DFT results

Task: estimate the HSE06 hybrid DFT result for Rb2LiBi (Cmcm, No. 63).
Answer: lowest zone-center optical phonon frequency (negative if imaginary) 38.94 1/cm

Q: What does DFT-LDA give for PtRh3 (Pm-3m)?
A: The lowest zone-center optical phonon frequency (negative if imaginary) is 170.8 1/cm.

Task: estimate the r2SCAN meta-GGA result for AlB2P2As (Imm2, No. 44) (pressurized to 7.5 GPa).
Answer: lowest zone-center optical phonon frequency (negative if imaginary) 115.8 1/cm

Task: estimate the HSE06 hybrid DFT result for MgYZn4 (Immm, No. 71).
Answer: lowest zone-center optical phonon frequency (negative if imaginary) -62.45 1/cm